Computed values

We ran r2SCAN+rVV10 on C12H19BiN2O4S (Pc) and found that its effective mass of holes at 6° to the ab-plane normal is 6.1 m_e, its hole effective mass along the b axis is 11 m_e and its hole effective mass at 6 degrees from the crystallographic a direction is 11 m_e. We ran r2SCAN+rVV10 on CuGaBr4 (P-42c) and found that its mh (∥ ab) is 7.0 m_e and its effective hole mass along the crystallographic c axis is 3.9 m_e. When Ag6ClF7 (R3) is calculated with DFT-r2SCAN, the mh (∥ ab) is 1.2 m_e and the effective hole mass along the crystallographic c axis is 14 m_e. When C16H10HgN4S4 (C2) is calculated with r2SCAN+rVV10, the hole effective mass along the b axis is 4.8 m_e and the hole effective mass at 2° from the c axis is 15 m_e.